Simulation summary

| compound | system | theory | remark | result |
|---|---|---|---|---|
| clean (111) surface of aluminum | Cl atom (in Cl3Si; bonded to Si, and to Al of the surface) of reacted SiCl4 (split into Cl3Si (on Al) and Cl (on Al)), at a coverage of 0.91/nm² | r2SCAN on r2SCAN+rVV10 geometries | other products may be lower | ground-state Bader charge of Cl -0.80 e; Bader atomic charge q(Cl) in the core-hole final state, hole charge counted -0.13 e; gain in QTAIM electron population of the adsorbate due to the core hole (exaggerates the charge transfer) 0.45 |
| α-cristobalite SiO$_{2}$(101) surface with 4.9 single silanol groups per nm² | Cl atom (in Cl3H3HfO4Ta; bonded to Hf; accepting an H bond from O; one of 3 alike) of the adsorbed product of the step Ta-O-H* + HfCl4 → Ta-O-HfCl3* + HCl (earlier: TaCl5 binds at O-H and loses Cl as HCl, then H2O replaces the grafted group's Cl with OH, releasing HCl (four times)), at a coverage of 0.61/nm² | r2SCAN on r2SCAN+rVV10 geometries | the product may have lower forms | ground-state Bader charge of Cl -0.66 e; Bader atomic charge q(Cl) in the core-hole final state, hole charge counted 0.07 e; gain in QTAIM electron population of the adsorbate due to the core hole (exaggerates the charge transfer) 0.09; range of initial-state Cl 2p3/2 core-level shifts among like atoms (max − min) 0.17 eV |
| clean (100) surface of silicon with p(2×2) ordering of buckled dimers | Cl atom (in Cl5Si2; bonded to Si; Cl-Si 2.09 Å) of reacted Si2Cl6 (split into Cl5Si2 (on Si) and Cl (on Si)), at a coverage of 0.85/nm² | r2SCAN on r2SCAN+rVV10 geometries | other products may be lower | ground-state Bader charge of Cl -0.73 e; Bader atomic charge q(Cl) in the core-hole final state, hole charge counted -0.04 e; gain in QTAIM electron population of the adsorbate due to the core hole (exaggerates the charge transfer) 0.26 |
| clean Si-Co-Si trilayer-terminated CoSi$_{2}$(111) | Cl atom (bonded to Si and Co of the surface) of reacted SiMe2Cl2 (split into C2H6ClSi (on Co) and Cl (on Co and Si)), at a coverage of 0.91/nm² | r2SCAN on r2SCAN+rVV10 geometries | other products may be lower | ground-state Bader charge of Cl -0.67 e; Bader atomic charge q(Cl) in the core-hole final state, hole charge counted -0.09 e; gain in QTAIM electron population of the adsorbate due to the core hole (exaggerates the charge transfer) 0.47 |
| clean (111) surface of copper | Cl atom (bonded to Al) of intact adsorbed AlCl, at a coverage of 1.14/nm² | r2SCAN on r2SCAN+rVV10 geometries | - | ground-state Bader charge of Cl -0.80 e; Bader atomic charge q(Cl) in the core-hole final state, hole charge counted -0.08 e; gain in QTAIM electron population of the adsorbate due to the core hole (exaggerates the charge transfer) 0.83 |
| clean monoclinic ZrO$_{2}$($\bar{1}$11) slab | Cl atom (bonded to 2 Zr of the surface) of reacted Cl2 (split into Cl (on O) and Cl (on Zr)), at a coverage of 0.75/nm² | r2SCAN on r2SCAN+rVV10 geometries | other products may be lower | ground-state Bader charge of Cl -0.71 e; Bader atomic charge q(Cl) in the core-hole final state, hole charge counted 0.02 e; gain in QTAIM electron population of the adsorbate due to the core hole (exaggerates the charge transfer) 0.24 |
| Ir(111)-(2×2) with 0.25 ML of O in fcc sites | Cl atom (in Cl3Si; bonded to Si, and to Ir of the surface) of reacted Si2Cl6 (split into Cl2Si (on Ir and O), Cl3OSi (with O from the slab, on Ir) and Cl (on Ir)), at a coverage of 0.98/nm² | r2SCAN on r2SCAN+rVV10 geometries | other products may be lower | ground-state Bader charge of Cl -0.67 e; Bader atomic charge q(Cl) in the core-hole final state, hole charge counted -0.05 e; gain in QTAIM electron population of the adsorbate due to the core hole (exaggerates the charge transfer) 0.50 |
| clean α-Al$_{2}$O$_{3}$(0001) surface | Cl atom (in Cl3Sn; bonded to Sn, and to Al of the surface; one of 3 alike) of reacted SnCl4 (split into Cl3Sn (on Al and O) and Cl (on Al)), at a coverage of 0.73/nm² | r2SCAN on r2SCAN+rVV10 geometries | other products may be lower | ground-state Bader charge of Cl -0.62 e |